DFT results

Task: estimate the r2SCAN+rVV10 result for NH2 adsorbed on GaN(0001), with three F for every four top Ga atoms (coverage 0.95 per nm², intact) (remark: the slab has an unscreened polarization field; a bond of the surface opens).
Answer: shortest N-Ga bond length between adsorbate and surface 1.95 Å, smallest H-acceptor separation among adsorbate-donated N-H···F hydrogen bonds 2.00 Å and largest-magnitude change in N-H bond length on adsorption (signed) -0.007 Å